Task: estimate the SevenNet-l3i5 (machine-learned potential) result for Hf8Al3Ga (space group P422).
Answer: E_form -0.32 eV atom⁻¹

Task: estimate the vdW-DF-C09 result for MoSeTe (space group Cm, no. 8) (remark: doubtful: it includes the strain energy of another functional's geometry).
Answer: E_form -0.42 eV atom⁻¹

In experiments on Sc2O3 (Ia-3), the formation enthalpy is -455.4 kcal/mol (298 K).
Task: estimate the SCAN result for Sc2O3 (space group R-3) (remark: doubtful: it includes the strain energy of another functional's geometry).
Answer: E_form -3.84 eV atom⁻¹

Q: What does PBE+D3 give for SnSi2S2O4 (space group P1, no. 1)?
A: The E_form is -1.82 eV atom⁻¹.

Q: What does SCAN give for BaPbSr2Hf4O12 (space group P4/mmm) (remark: doubtful: it includes the strain energy of another functional's geometry)?
A: The E_form is -3.51 eV atom⁻¹.

Task: estimate the PBEsol+D3 result for Se8S (space group P1) (remark: doubtful: it includes the strain energy of another functional's geometry).
Answer: E_form 0.01 eV atom⁻¹

Q: What does DFT (PBE) give for ZnGeN2 (zinc germanium nitride) (space group R3m, no. 160)?
A: The E_form is 0.02 eV atom⁻¹.

Q: What does WC give for a 2D sheet of molybdenum rhenium sulfide MoReS4 (space group Pm, no. 6) (1 layer) (remark: doubtful: it includes the strain energy of another functional's geometry)?
A: The E_form is -0.68 eV atom⁻¹.